monoclinic BSeF [Pm] by r2SCAN+rVV10 → number of 2p electrons per boron atom in filled states 1.5, occupied B 2p band centre relative to the VBM -4.58 eV, number of 4p electrons per selenium atom in filled states 4.0, occupied Se 4p band centre relative to the VBM -2.79 eV, number of 2p electrons per fluorine atom in filled states 5.4, occupied F 2p band centre relative to the VBM -5.77 eV